Relaxed structures from a DFT study of SiC (F-43m); in shear on (001) along [100]

They can include metastable forms, forms that only their symmetry keeps from distorting, and reference structures, such as a clean host or a free molecule. Many lattices were held, and may come from another functional.

The crystal (SiC), relaxed in r2SCAN with its shear strain held at 1.4% and its other strains free:
{"group": "C2", "cell": {"a": 4.355, "b": 4.355, "c": 3.058, "beta": 134.59}, "sites": [["C", "2b", 0, 0.7494, 0.5], ["Si", "2a", 0, 0.0006, 0]]}

The crystal (SiC), relaxed in r2SCAN with its shear strain held at 3.5% and its other strains free:
{"group": "C2", "cell": {"a": 4.354, "b": 4.352, "c": 3.028, "beta": 133.93}, "sites": [["C", "2b", 0, 0.7485, 0.5], ["Si", "2a", 0, 0.0015, 0]]}

The crystal (SiC), relaxed in r2SCAN with its shear strain held at 7% and its other strains free:
{"group": "C2", "cell": {"a": 4.349, "b": 4.348, "c": 2.98, "beta": 132.73}, "sites": [["C", "2b", 0, 0.747, 0.5], ["Si", "2a", 0, 0.003, 0]]}

The crystal (SiC), relaxed in r2SCAN with its shear strain held at 10.5% and its other strains free:
{"group": "C2", "cell": {"a": 4.342, "b": 4.339, "c": 2.937, "beta": 131.41}, "sites": [["C", "2b", 0, 0.7455, 0.5], ["Si", "2a", 0, 0.0045, 0]]}

The crystal (SiC), relaxed in r2SCAN with its shear strain held at 14% and its other strains free:
{"group": "C2", "cell": {"a": 4.33, "b": 4.33, "c": 2.898, "beta": 129.94}, "sites": [["C", "2b", 0, 0.7442, 0.5], ["Si", "2a", 0, 0.0058, 0]]}

The crystal (SiC), relaxed in r2SCAN with its shear strain held at 17.5% and its other strains free:
{"group": "C2", "cell": {"a": 4.318, "b": 4.319, "c": 2.863, "beta": 128.39}, "sites": [["C", "2b", 0, 0.743, 0.5], ["Si", "2a", 0, 0.007, 0]]}

The crystal (SiC), relaxed in r2SCAN with its shear strain held at 21% and its other strains free:
{"group": "C2", "cell": {"a": 4.304, "b": 4.31, "c": 2.83, "beta": 126.78}, "sites": [["C", "2b", 0, 0.7415, 0.5], ["Si", "2a", 0, 0.0085, 0]]}

The crystal (SiC), relaxed in r2SCAN with its shear strain held at 24.5% and its other strains free:
{"group": "C2", "cell": {"a": 4.285, "b": 4.297, "c": 2.8, "beta": 125.07}, "sites": [["C", "2b", 0, 0.7398, 0.5], ["Si", "2a", 0, 0.0102, 0]]}

The crystal (SiC), relaxed in r2SCAN with its shear strain held at 28% and its other strains free:
{"group": "C2", "cell": {"a": 4.265, "b": 4.294, "c": 2.771, "beta": 123.35}, "sites": [["C", "2b", 0, 0.7379, 0.5], ["Si", "2a", 0, 0.0121, 0]]}

The crystal (SiC), relaxed in r2SCAN with its shear strain held at 31.5% and its other strains free:
{"group": "C2", "cell": {"a": 4.231, "b": 4.3, "c": 2.741, "beta": 121.43}, "sites": [["C", "2b", 0, 0.7364, 0.5], ["Si", "2a", 0, 0.0136, 0]]}

The crystal (SiC), relaxed in r2SCAN with its shear strain held at 35% and its other strains free:
{"group": "C2", "cell": {"a": 4.167, "b": 4.329, "c": 2.71, "beta": 119.18}, "sites": [["C", "2b", 0, 0.7352, 0.5], ["Si", "2a", 0, 0.0148, 0]]}

The crystal (SiC), relaxed in r2SCAN with its shear strain held at 38.5% and its other strains free:
{"group": "C2", "cell": {"a": 3.088, "b": 4.922, "c": 2.581, "beta": 105.86}, "sites": [["C", "2b", 0, 0.724, 0.5], ["Si", "2a", 0, 0.026, 0]]}

The crystal (SiC), relaxed in r2SCAN with its shear strain held at 36.75% and its other strains free:
{"group": "C2", "cell": {"a": 3.14, "b": 4.893, "c": 2.597, "beta": 107.24}, "sites": [["C", "2b", 0, 0.7266, 0.5], ["Si", "2a", 0, 0.0234, 0]]}

The crystal (SiC), relaxed in r2SCAN with its shear strain held at 35.88% and its other strains free:
{"group": "C2", "cell": {"a": 4.081, "b": 4.386, "c": 2.697, "beta": 117.83}, "sites": [["C", "2b", 0, 0.7359, 0.5], ["Si", "2a", 0, 0.0141, 0]]}

The crystal (SiC), relaxed in PBEsol with its shear strain held at 1.4% and its other strains free:
{"group": "C2", "cell": {"a": 4.359, "b": 4.359, "c": 3.061, "beta": 134.59}, "sites": [["C", "2b", 0, 0.7493, 0.5], ["Si", "2a", 0, 0.0007, 0]]}

The crystal (SiC), relaxed in PBEsol with its shear strain held at 3.5% and its other strains free:
{"group": "C2", "cell": {"a": 4.358, "b": 4.356, "c": 3.031, "beta": 133.93}, "sites": [["C", "2b", 0, 0.7482, 0.5], ["Si", "2a", 0, 0.0018, 0]]}

The crystal (SiC), relaxed in PBEsol with its shear strain held at 7% and its other strains free:
{"group": "C2", "cell": {"a": 4.352, "b": 4.351, "c": 2.983, "beta": 132.72}, "sites": [["C", "2b", 0, 0.7465, 0.5], ["Si", "2a", 0, 0.0035, 0]]}

The crystal (SiC), relaxed in PBEsol with its shear strain held at 10.5% and its other strains free:
{"group": "C2", "cell": {"a": 4.344, "b": 4.341, "c": 2.939, "beta": 131.39}, "sites": [["C", "2b", 0, 0.7448, 0.5], ["Si", "2a", 0, 0.0052, 0]]}

The crystal (SiC), relaxed in PBEsol with its shear strain held at 14% and its other strains free:
{"group": "C2", "cell": {"a": 4.33, "b": 4.33, "c": 2.899, "beta": 129.9}, "sites": [["C", "2b", 0, 0.7432, 0.5], ["Si", "2a", 0, 0.0068, 0]]}

The crystal (SiC), relaxed in PBEsol with its shear strain held at 17.5% and its other strains free:
{"group": "C2", "cell": {"a": 4.319, "b": 4.314, "c": 2.862, "beta": 128.4}, "sites": [["C", "2b", 0, 0.7411, 0.5], ["Si", "2a", 0, 0.0089, 0]]}

The crystal (SiC), relaxed in PBEsol with its shear strain held at 21% and its other strains free:
{"group": "C2", "cell": {"a": 4.303, "b": 4.292, "c": 2.828, "beta": 126.79}, "sites": [["C", "2b", 0, 0.7389, 0.5], ["Si", "2a", 0, 0.0111, 0]]}

The crystal (SiC), relaxed in PBEsol with its shear strain held at 24.5% and its other strains free:
{"group": "C2", "cell": {"a": 4.29, "b": 4.276, "c": 2.795, "beta": 125.19}, "sites": [["C", "2b", 0, 0.7365, 0.5], ["Si", "2a", 0, 0.0135, 0]]}

The crystal (SiC), relaxed in PBEsol with its shear strain held at 28% and its other strains free:
{"group": "C2", "cell": {"a": 4.271, "b": 4.259, "c": 2.762, "beta": 123.52}, "sites": [["C", "2b", 0, 0.7338, 0.5], ["Si", "2a", 0, 0.0162, 0]]}

The crystal (SiC), relaxed in PBEsol with its shear strain held at 31.5% and its other strains free:
{"group": "C2", "cell": {"a": 4.245, "b": 4.249, "c": 2.728, "beta": 121.76}, "sites": [["C", "2b", 0, 0.7312, 0.5], ["Si", "2a", 0, 0.0188, 0]]}

The crystal (SiC), relaxed in PBEsol with its shear strain held at 35% and its other strains free:
{"group": "C2", "cell": {"a": 4.151, "b": 4.297, "c": 2.677, "beta": 119.35}, "sites": [["C", "2b", 0, 0.7282, 0.5], ["Si", "2a", 0, 0.0218, 0]]}

The crystal (SiC), relaxed in PBEsol with its shear strain held at 38.5% and its other strains free:
{"group": "C2", "cell": {"a": 3.044, "b": 4.946, "c": 2.578, "beta": 105.36}, "sites": [["C", "2b", 0, 0.7226, 0.5], ["Si", "2a", 0, 0.0274, 0]]}

The crystal (SiC), relaxed in PBEsol with its shear strain held at 36.75% and its other strains free:
{"group": "C2", "cell": {"a": 3.079, "b": 4.932, "c": 2.591, "beta": 106.55}, "sites": [["C", "2b", 0, 0.7244, 0.5], ["Si", "2a", 0, 0.0256, 0]]}

The crystal (SiC), relaxed in PBEsol with its shear strain held at 35.88% and its other strains free:
{"group": "C2", "cell": {"a": 4.081, "b": 4.344, "c": 2.66, "beta": 118.25}, "sites": [["C", "2b", 0, 0.728, 0.5], ["Si", "2a", 0, 0.022, 0]]}

The crystal (SiC), relaxed in RPBE with its shear strain held at 1.4% and its other strains free:
{"group": "C2", "cell": {"a": 4.398, "b": 4.398, "c": 3.089, "beta": 134.59}, "sites": [["C", "2b", 0, 0.7494, 0.5], ["Si", "2a", 0, 0.0006, 0]]}

The crystal (SiC), relaxed in RPBE with its shear strain held at 3.5% and its other strains free:
{"group": "C2", "cell": {"a": 4.398, "b": 4.396, "c": 3.058, "beta": 133.94}, "sites": [["C", "2b", 0, 0.7484, 0.5], ["Si", "2a", 0, 0.0016, 0]]}

The crystal (SiC), relaxed in RPBE with its shear strain held at 7% and its other strains free:
{"group": "C2", "cell": {"a": 4.393, "b": 4.392, "c": 3.01, "beta": 132.73}, "sites": [["C", "2b", 0, 0.7469, 0.5], ["Si", "2a", 0, 0.0031, 0]]}

The crystal (SiC), relaxed in RPBE with its shear strain held at 10.5% and its other strains free:
{"group": "C2", "cell": {"a": 4.385, "b": 4.383, "c": 2.966, "beta": 131.41}, "sites": [["C", "2b", 0, 0.7454, 0.5], ["Si", "2a", 0, 0.0046, 0]]}

The crystal (SiC), relaxed in RPBE with its shear strain held at 14% and its other strains free:
{"group": "C2", "cell": {"a": 4.374, "b": 4.374, "c": 2.927, "beta": 129.95}, "sites": [["C", "2b", 0, 0.744, 0.5], ["Si", "2a", 0, 0.006, 0]]}

The crystal (SiC), relaxed in RPBE with its shear strain held at 17.5% and its other strains free:
{"group": "C2", "cell": {"a": 4.362, "b": 4.362, "c": 2.891, "beta": 128.4}, "sites": [["C", "2b", 0, 0.7427, 0.5], ["Si", "2a", 0, 0.0073, 0]]}

The crystal (SiC), relaxed in RPBE with its shear strain held at 21% and its other strains free:
{"group": "C2", "cell": {"a": 4.348, "b": 4.35, "c": 2.857, "beta": 126.83}, "sites": [["C", "2b", 0, 0.7409, 0.5], ["Si", "2a", 0, 0.0091, 0]]}

The crystal (SiC), relaxed in RPBE with its shear strain held at 24.5% and its other strains free:
{"group": "C2", "cell": {"a": 4.33, "b": 4.332, "c": 2.824, "beta": 125.16}, "sites": [["C", "2b", 0, 0.7387, 0.5], ["Si", "2a", 0, 0.0113, 0]]}

The crystal (SiC), relaxed in RPBE with its shear strain held at 28% and its other strains free:
{"group": "C2", "cell": {"a": 4.311, "b": 4.324, "c": 2.795, "beta": 123.43}, "sites": [["C", "2b", 0, 0.7368, 0.5], ["Si", "2a", 0, 0.0132, 0]]}

The crystal (SiC), relaxed in RPBE with its shear strain held at 31.5% and its other strains free:
{"group": "C2", "cell": {"a": 4.285, "b": 4.321, "c": 2.763, "beta": 121.65}, "sites": [["C", "2b", 0, 0.7347, 0.5], ["Si", "2a", 0, 0.0153, 0]]}

The crystal (SiC), relaxed in RPBE with its shear strain held at 35% and its other strains free:
{"group": "C2", "cell": {"a": 4.202, "b": 4.36, "c": 2.722, "beta": 119.28}, "sites": [["C", "2b", 0, 0.7327, 0.5], ["Si", "2a", 0, 0.0173, 0]]}

The crystal (SiC), relaxed in RPBE with its shear strain held at 38.5% and its other strains free:
{"group": "C2", "cell": {"a": 3.102, "b": 4.978, "c": 2.605, "beta": 105.68}, "sites": [["C", "2b", 0, 0.7236, 0.5], ["Si", "2a", 0, 0.0264, 0]]}

The crystal (SiC), relaxed in RPBE with its shear strain held at 36.75% and its other strains free:
{"group": "C2", "cell": {"a": 3.145, "b": 4.958, "c": 2.619, "beta": 106.97}, "sites": [["C", "2b", 0, 0.7258, 0.5], ["Si", "2a", 0, 0.0242, 0]]}

The crystal (SiC), relaxed in RPBE with its shear strain held at 35.88% and its other strains free:
{"group": "C2", "cell": {"a": 4.144, "b": 4.397, "c": 2.711, "beta": 118.25}, "sites": [["C", "2b", 0, 0.7328, 0.5], ["Si", "2a", 0, 0.0172, 0]]}
